| Compound | Symmetry | System | Functional | Remark | Mean phonon-defect scattering rate at 2 THz (mass perturbation only) [ns⁻¹] | Mean phonon-defect scattering rate at 3 THz (mass perturbation only) [ns⁻¹] | Mean phonon-defect scattering rate at 4 THz (mass perturbation only) [ns⁻¹] | Mean phonon-defect scattering rate at 6 THz (mass perturbation only) [ns⁻¹] | Mean phonon-defect scattering rate at 8 THz (mass perturbation only) [ns⁻¹] | Mean phonon-defect scattering rate at 12 THz (mass perturbation only) [ns⁻¹] |
|---|---|---|---|---|---|---|---|---|---|---|
| 4H-CSi | P6_3mc | Cl at the C position, 4H polytype, C(h) site, q = +3, no phonon-carrier scattering, defect concentration 1×10²⁰ cm⁻³ | r²SCAN + T-matrix and Boltzmann transport | this method missed its lab check on dopants that give free carriers | 0.052 | 0.28 | 1.0 | 7.9 | 47 | 23 |